compound; case; functional; magnetic moment within the Br's atomic spheres (at 16.19 fs) [μB]; magnetic moment within the Br's atomic spheres (at 33.79 fs) [μB]; magnetic moment within the Br's atomic spheres (at 55.79 fs) [μB]; magnetic moment within the Br's atomic spheres (at 82.19 fs) [μB]; magnetic moment within the Br's atomic spheres (at 115.19 fs) [μB]
H-terminated Si(111) (initially one H per surface Si) with 0.9 H atoms per nm² replaced by Br; recoil ejection of Br from the surface, PKA: outermost Br with 1 Br–Si bond to the surface, E_PKA = 4.775 eV, direction: outward normal, cell: 1.15 nm², temperature: 0 K, one trajectory; r2SCAN molecular dynamics; 0.00; 0.00; 0.00; 0.00; 0.40